- Pa₂Ra₃O₇ (I4/mmm): DFT-r2SCAN distance between the nearest protactinium and oxygen atoms 2.24 Å, distance between the nearest radium and oxygen atoms 2.65 Å
- Au₄Th (C2/m): DFT-r2SCAN smallest gold–gold separation d_min 2.72 Å, distance between the nearest thorium and gold atoms 3.10 Å